{"compound": "amorphous In-Ga-Zn oxide (In:Ga:Zn = 4:1:1)", "system": "O atom (of those within 4 Å) whose 1s level changes most at an O vacancy (charge 0)", "method": "HSE06 ΔSCF on r²SCAN geometries", "remark": "not checked against measurements; a learned potential made the glass; some sites may ionize in a larger cell; some sites aren't minima in HSE06; some sites include a lasting rearrangement of the glass", "ΔE_B(O 1s) relative to the O average in the defect-free film (mean of the 3 sites coordinated to 3 In) [eV]": -0.34, "ΔBE(O 1s) vs. the defect-free film's O mean, avg. of the 3 sites bonded to 3 In + 1 Zn [eV]": 0.04, "ΔE_B(O 1s) relative to the O average in the defect-free film (mean of the 6 sites coordinated to 4 In) [eV]": -0.04}
{"compound": "amorphous In-Ga oxide (In:Ga = 1:5)", "system": "Ga atom (bonded to 5 O; to 4 O without the defect; 2.32 Å from the defect) at interstitial H (charge -1; as a hydroxyl; nearest metals Ga at 2.3 Å, Ga at 2.5 Å, Ga at 2.6 Å, Ga at 2.7 Å and Ga at 2.9 Å)", "method": "r2SCAN", "remark": "such values missed their lab check; a learned potential made the glass; metals trap two of the electrons, and in HSE06 such forms are almost never as stable as charge +1; includes a lasting rearrangement of the glass", "C_Q(⁷¹Ga) [MHz]": 8.2, "quadrupolar asymmetry": 0.61}
{"compound": "amorphous SrTiO3", "system": "reaction Ti-O + NH3 → Ti-NH2 + H-O of one molecule with one Ti-O bond, at one 1.77 Å bond picked for a low transition state, with the attacked Ti bonded to 5 O, and the leaving O to 1 Ti and 3 Sr at angles of 91°, 100° and 147° to the bond, at the transition state", "method": "r²SCAN+rVV10", "remark": "a learned potential made the glass; other bonds change too; the attacked bond doesn't fully break", "imaginary-mode wavenumber with the rest of the host held rigid [cm-1]": 884, "distance between the attacked Ti and the leaving O [Å]": 1.99, "Ti–N distance (attacked atom to the molecule's N) [Å]": 2.48, "distance between the N of the molecule and the transferred H [Å]": 1.27, "O(leaving)–H(transferred) distance [Å]": 1.26}
{"compound": "Ni atom inserted into amorphous As2Se3", "system": "mean over cells' lowest sites", "method": "PBEsol on r²SCAN geometries", "remark": "not checked against measurements; a learned potential made the glass; the guest binds to a flaw of the glass in some cells; charge or spin leaves the guest in some cells; inside a band", "E(3+/2+) - E_VBM [eV]": -0.24}
{"compound": "reaction of adsorbed RhCl(PF3)2 with adsorbed Al(CH3)2 to form adsorbed Al(CH3)2Cl and Rh(PF3)2 on Rh(100)", "method": "optB88-vdW//rev-vdW-DF2", "remark": "the same calculation in rev-vdW-DF2 missed its lab check; a bond is so stretched that an adsorbate may be little more than its pieces", "energy barrier measured from the isolated adsorbed reactants [eV]": 0.21}
{"compound": "amorphous In-Ga-Zn oxide (In:Ga:Zn = 3:2:1)", "system": "O atom (bonded to 1 Ga and 2 Zn; 3.01 Å from the defect) at interstitial H (charge -1; as H on metal; nearest metals Zn at 1.6 Å, In at 1.9 Å, In at 2.8 Å, Ga at 3.1 Å and In at 3.4 Å)", "method": "r2SCAN", "remark": "such values missed their lab check; a learned potential made the glass; usually not the lowest form at this charge; includes a lasting rearrangement of the glass", "C_Q(¹⁷O) [MHz]": 4.16, "quadrupolar asymmetry": 0.47}
{"compound": "Ge(100)-(2×1), with one H on each dimer atom", "system": "etch step (*Ge)2GeI2 → the surface without it + GeI2(g) (GeI2 leaving; once the site has reacted with 1 HI), 1.28 nm² cell", "method": "transition-state theory on RPBE//r²SCAN+rVV10", "remark": "r2SCAN+rVV10 missed its lab check on barriers; the products lie above the transition state; the saddle may be that of another motion", "log10(k/s⁻¹) for barrier crossing at 25 °C": 5.6, "log10(k/s⁻¹) for barrier crossing at 250 °C": 9.2, "log10(k/s⁻¹) for barrier crossing at 600 °C": 11.2}
{"compound": "bare Al(111)", "system": "gain peak (mostly the antisymmetric C-H stretch of CH3 bonded to N; the lower in wavenumber of 2 such) in the infrared difference spectrum (after less before, reacting groups only, field normal to the surface, 20 cm-1 line width) of the step SiMe3* → SiMe2* + Me* (earlier: SiMe3(NMe2) dissociates at its bond to NMe2), 1.1 nm² cell", "method": "r²SCAN+rVV10", "remark": "not checked against measurements; the product may have lower forms", "gain in integrated IR intensity per cell, taken as that of one line of matching height [km/mol]": 3.1}